First-principles data

- Rh(111) surface reaction step RhCl(PF3)2(s) + BH2(s) → Rh(PF3)2(s) + BH2Cl(s), with (s) denoting an adsorbed surface species: optB88-vdW//rev-vdW-DF2 (remark: this method puts whole depositions too far uphill) reaction energy (each species adsorbed separately) 0.36 eV
- amorphous Al2O3 on amorphous SiO2, Al atom (bonded to 4 O at 1.73 to 1.78 Å; 4.8 Å from the defect's centre; 0.9 Å into the amorphous Al2O3 from the interface) at interstitial H (charge -1; 0.5 Å into the amorphous Al2O3 from the interface) in a stack: DFT-HSE06 (remark: one small model of the interface; includes a wider rearrangement of the stack) intrinsic-atomic-orbital (IAO) charge of Al (ground state) 1.37 e
- Mg at the Σ11 symmetric tilt grain boundary of bcc Mo with boundary plane (332) and tilt axis [1-10], Mo-site substitution, d = 3.8 Å from the GB plane, GB area per solute 0.93 nm²: DFT-r2SCAN (remark: this method missed its lab check) segregation energy from a substitutional site in bulk Mo (negative if bound) 0.02 eV
- the gas-phase dissociative ionization e⁻ + InHEt → InH + C2H5⁺ + 2 e⁻: B2GP-PLYP-D3(BJ)//ωB97X-D3(BJ) (remark: not checked against measurements) thermochemical threshold energy at 0 K 8.96 eV
- Cu in Fm-3m, surface step with line direction [1-10] on the (110) plane, unreconstructed, monatomic height: RPBE on rescaled PBEsol geometries (remark: the same calculation in r2SCAN+rVV10 missed its lab check; not converged with the slab's thickness or the k-mesh) step formation energy per length (extrapolated to an isolated step from terraces 5.4 to 16.1 Å wide) -2.1 meV/Å
- amorphous SiO2 with 4.1 OH per nm², bis(ethylbenzene)molybdenum adsorbed on a full inhibitor layer of bis(dimethylamino)dimethylsilane (bound by SiMe2(NMe2)2 + H* → SiC4H12N* + C2H7N; 2.1 per nm²), less one molecule per cell,, 1.45 nm² cell: transition-state theory on optB88-vdW//r2SCAN+rVV10 (remark: not checked against measurements; one patch of a glass that a learned potential made; the reference layer relaxed to a lower form; the slab has a lower form; with estimated vibrations) Arrhenius activation energy of molecular desorption (250 °C) 1.15 eV, log10 of the rate constant of molecular desorption in s⁻¹ (150 °C) 4.7, log10 of the rate constant of molecular desorption in s⁻¹ (250 °C) 7.3, log10 of the rate constant of molecular desorption in s⁻¹ (350 °C) 9.1
- gaseous RuO3, 10 Pa partial pressure, N2 buffer gas at 100 Pa: unimolecular rate theory on r2SCAN-D4//PBE0-D3(BJ) (remark: the same calculation in ωB97M-V missed its lab check on main-group rates; the fastest channel needs a change of spin, so may be far slower; the program warned about an electronic state) log10 of an upper bound on the total one-step unimolecular decomposition rate in s⁻¹ (100 °C) -51.0, log10 of an upper bound on the total one-step unimolecular decomposition rate in s⁻¹ (200 °C) -37.6, log10 of an upper bound on the total one-step unimolecular decomposition rate in s⁻¹ (300 °C) -28.9, log10 of an upper bound on the total one-step unimolecular decomposition rate in s⁻¹ (400 °C) -22.8
- alpha-Al2O3 in R-3c, Si on Al's site next to a vacancy of O, in its lowest form at each charge: DFT-r2SCAN (remark: not checked against measurements) lowest principal value of the elastic dipole (positive if it expands the crystal) (charge -1, Fermi level at the valence band top) 2.3 eV, middle principal value of the elastic dipole (positive if it expands the crystal) (charge -1, Fermi level at the valence band top) 6.4 eV, highest principal value of the elastic dipole (positive if it expands the crystal) (charge -1, Fermi level at the valence band top) 26.6 eV